{"formula": "Sr2YMnO5", "sg": "Cmc21, no. 36", "xc": "r2SCAN+U", "field gradient Vzz (Y) [×10²¹ V/m²]": 8.80, "field gradient's asymmetry (Y)": 0.08, "field gradient Vzz (Mn) [×10²¹ V/m²]": 8.45, "field gradient's asymmetry (Mn)": 0.06, "quadrupole coupling size (Mn) [MHz]": 67.5, "highest NQR line (Mn) [MHz]": 20.2}
{"formula": "Ra2OCl2", "sg": "Ibam", "xc": "r2SCAN+rVV10", "energy above hull [meV/atom]": 0.0, "cohesive energy [eV/atom]": 4.63, "density [g/cm³]": 5.81, "formation energy with spin-orbit coupling [eV/atom]": -2.862}
{"formula": "Li3ReH8", "sg": "I-42m", "xc": "r²SCAN", "field gradient Vzz (Re) [×10²¹ V/m²]": 15.9, "field gradient's asymmetry (Re)": 0.00, "quadrupole coupling size (Re) [MHz]": 748, "highest NQR line (Re) [MHz]": 224}
{"formula": "Na3NiSc2O6", "sg": "C2/m, no. 12", "xc": "r2SCAN+U", "formation energy [eV/atom]": -2.5}
{"formula": "Ca2US4", "sg": "Pbam, no. 55", "xc": "r2SCAN shifted to the HSE06 gap", "refractive index at long wavelengths": 2.24, "electronic permittivity": 5.03, "refractive index at 589 nm": 2.35, "birefringence at long wavelengths": 0.087, "birefringence at 589 nm": 0.147, "onset of direct absorption at 1 per μm [eV]": 2.70}
{"formula": "europium monosilicide", "sg": "Cmcm, no. 63", "xc": "r²SCAN", "states at the Fermi level [per eV per atom]": 0.82}
{"formula": "KLiCdS2", "sg": "P3m1, no. 156", "xc": "r²SCAN", "volume [Å³/atom]": 23}
{"formula": "Li3AlH6", "sg": "R-3", "xc": "r2SCAN shifted to the HSE06 gap", "onset of direct absorption at 1 per μm [eV]": 4.99, "theoretical onset above band gap [eV]": 0.29, "onset of direct absorption at 10 per μm [eV]": 5.34, "direct absorption at 589 nm [per μm]": 0.00, "efficiency of an ideal solar cell 0.5 μm thick by direct absorption [%]": 0.0}
{"formula": "Rh2PtSb", "sg": "P4/mmm, no. 123", "xc": "r²SCAN", "theoretical band gap [eV]": 0.0}
{"formula": "3R-Lu2CCl2", "xc": "r2SCAN+rVV10", "bulk modulus [GPa]": 46}
{"formula": "NH4(HCl)4Cl", "sg": "I41/a, no. 88", "xc": "r2SCAN+rVV10", "energy above hull [meV/atom]": 14, "cohesive energy [eV/atom]": 2.80, "density [g/cm³]": 1.38}
{"formula": "TaPd8Al2", "sg": "C2/m, no. 12", "xc": "r²SCAN", "plasma frequency [eV]": 3.54, "rms Fermi velocity [×10⁵ m/s]": 3.89, "resistivity times mean free path [×10⁻¹⁶ Ω m²]": 17.1, "lowest plasma frequency [eV]": 3.01, "highest plasma frequency [eV]": 3.79, "resistivity times mean free path along best axis [×10⁻¹⁶ Ω m²]": 15.0}
{"formula": "Ba2PdPt3Zn4", "sg": "P-4m2, no. 115", "xc": "r²SCAN", "states at the Fermi level [per eV per atom]": 0.26}
{"formula": "SrCaLa2In4", "sg": "R-3m, no. 166", "xc": "r²SCAN", "nearest neighbours (La–In) [Å]": 3.36, "nearest neighbours (Ca–In) [Å]": 3.38, "nearest neighbours (Sr–In) [Å]": 3.44}
{"formula": "PtSnSi", "sg": "R-3m, no. 166", "xc": "r²SCAN", "mean Bader charge (Pt) [e]": -1.84, "mean Bader charge (Sn) [e]": 0.48, "mean Bader charge (Si) [e]": 1.36}
{"formula": "Mg4Au3", "sg": "R-3m", "xc": "r²SCAN", "interband ε2 (0.5 eV)": 38, "interband ε2 (0.75 eV)": 47, "interband ε2 (1 eV)": 53, "interband ε2 (1.25 eV)": 51, "interband ε2 (1.5 eV)": 33, "interband ε2 (2 eV)": 19}
{"formula": "C12H18N6O", "sg": "C2/c", "xc": "r2SCAN+rVV10", "hole mass (at 21° from a) [m_e]": 0.87, "hole mass (at 13° from [101]) [m_e]": 3.0}
{"formula": "Sc5Au4Zn", "sg": "P4/mmm, no. 123", "xc": "r²SCAN", "resistivity times mean free path along worst axis [×10⁻¹⁶ Ω m²]": 17.7}
{"formula": "ScNbNi14", "sg": "P4/mmm, no. 123", "xc": "r²SCAN", "mean Bader charge (Sc) [e]": 1.50, "mean Bader charge (Nb) [e]": 1.24, "mean Bader charge (Ni) [e]": -0.20}
{"formula": "BaNi(CO3)2", "sg": "R-3, no. 148", "xc": "r2SCAN+U", "gap slope with pressure [meV/GPa]": 17.8, "theoretical gap slope with log volume [eV]": -1.35, "theoretical least direct gap slope with log volume [eV]": -1.43, "log moment slope with log volume": 0.03, "hydrostatic bulk modulus [GPa]": 75.8}
{"formula": "Li2Pd3Al", "sg": "P-3m1, no. 164", "xc": "r²SCAN", "volume [Å³/atom]": 13}
{"formula": "Ba6Co2ON6", "sg": "R-3, no. 148", "xc": "r²SCAN", "quadrupole coupling size (Co) [MHz]": 24.7, "highest NQR line (Co) [MHz]": 5.06, "field gradient Vzz (O) [×10²¹ V/m²]": -0.22, "field gradient's asymmetry (O)": 0.72, "quadrupole coupling size (O) [MHz]": 0.134, "highest NQR line (O) [MHz]": 0.037}
{"formula": "zinc metaarsenite", "sg": "P42/mbc, no. 135", "xc": "r²SCAN", "electron mass (in the ab plane) [m_e]": 1.2, "electron mass (along c) [m_e]": 0.78}
{"formula": "Sr3Si5", "sg": "P-62m, no. 189", "xc": "r²SCAN", "nearest neighbours (Si–Si) [Å]": 2.37, "nearest neighbours (Sr–Si) [Å]": 3.29}
{"formula": "K5V3O10", "sg": "P41212", "xc": "r²SCAN", "gap slope with pressure [meV/GPa]": 3.0, "theoretical gap slope with log volume [eV]": -0.10, "theoretical least direct gap slope with log volume [eV]": -0.10, "hydrostatic bulk modulus [GPa]": 32.8}
{"formula": "GdNpSe4", "sg": "Imm2, no. 44", "case": "Gd-155 Mossbauer data", "xc": "r2SCAN+rVV10", "isomer shift against a source in SmPd3 (Gd) [mm/s]": 0.58}
{"formula": "FrRhF6", "sg": "R-3, no. 148", "xc": "r²SCAN", "electron density of states mass [m_e]": 44, "effective density of conduction states at 300 K [per cm³]": 7.4e+21, "distance to the next conduction band of its spin [eV]": 0.00, "hole density of states mass [m_e]": 32, "effective density of valence states at 300 K [per cm³]": 4.5e+21, "distance to the next valence band of its spin [eV]": 0.57}
{"formula": "Cu2FeSbO6", "sg": "P1", "xc": "r2SCAN+U", "mean Bader charge (Cu) [e]": 1.24, "mean Bader charge (Fe) [e]": 1.97, "mean Bader charge (Sb) [e]": 3.03, "mean Bader charge (O) [e]": -1.25}
{"formula": "Ba2NbO4", "sg": "I4/mmm", "xc": "HSE06", "theoretical band gap [eV]": 0.0}
{"formula": "ZrTiRh2", "sg": "Cmcm, no. 63", "xc": "r²SCAN", "resistivity times mean free path along worst axis [×10⁻¹⁶ Ω m²]": 53.8}
{"formula": "KIrP", "sg": "P4/nmm, no. 129", "xc": "r2SCAN+rVV10", "wavelength (dip in reflectance) [nm]": 620, "reflectance (dip in reflectance) [%]": 21}
{"formula": "Ba2Pt6InAl", "sg": "R-3m, no. 166", "xc": "r²SCAN", "electrons per atom (filled shells, In 5p)": 2.4, "band centre from the Fermi level (filled shells, In 5p) [eV]": -3.03, "electrons per atom (filled shells, Al 3p)": 2.2, "band centre from the Fermi level (filled shells, Al 3p) [eV]": -3.66}